1. monoclinic MoCrSi₂ in P2₁, No. 4: LDA (remark: doubtful: it includes the strain energy of another functional's geometry) formation energy per atom -0.29 eV/atom
2. orthorhombic Ta₃Nb₂Si₂C₃ in Imm2, No. 44: PBEsol formation energy per atom -0.16 eV/atom
3. monoclinic CaV₂O₆(110) slab in C2/m, No. 12, 3.5 Å film: r2SCAN electron affinity χ 4.45 eV
4. Zn2PI, sheet: HSE06@PBE (remark: doubtful) electron affinity χ 2.30 eV
5. orthorhombic Co₂P(001) slab, 9.8 Å film: PBEsol density of states within about 0.2 eV of the Fermi energy 1.233 states/eV per atom
6. L10 NiFe(110) slab, 10.5 Å film: PBEsol mean nearest-neighbour (NN) spacing 2.446 Å, film thickness (nucleus to nucleus) 8.714 Å, shortest nearest-neighbor distance 2.424 Å
7. monoclinic Ge₂SiN₄ in P2₁/m, No. 11: MACE-MPA-0+D3(BJ) (machine-learned potential) volume 11.7 Å³ per atom
8. monoclinic Ba₂MgInSiGe in Cm, No. 8: revPBE+D3(BJ) (remark: doubtful: it includes the strain energy of another functional's geometry) formation energy per atom -0.38 eV/atom
9. orthorhombic Cu2GeSe3 in Imm2, (100) surface, 4.0 Å film: PBE+D3(BJ) electron affinity χ 4.16 eV
10. hexagonal Nb₅MoN₆ in P6̄m2, No. 187, bismuth atom occupying a niobium lattice site (site 3 of 3), 20% Bi: revPBE density of states within about 0.4 eV of the Fermi energy 0.430 states/eV per atom
11. zinc-blende HgSe in F-43m, (110) surface, 8.8 Å film: r2SCAN+D3(BJ) (remark: doubtful: it includes the strain energy of another functional's geometry) surface energy 0.28 J/m²
12. orthorhombic ZrTiN in Cmmm, No. 65, neutral nitrogen vacancy (next to 4 Ti and 2 Zr), 24-atom cell: r2SCAN density of states within about 0.4 eV of the Fermi energy 0.584 states/eV per atom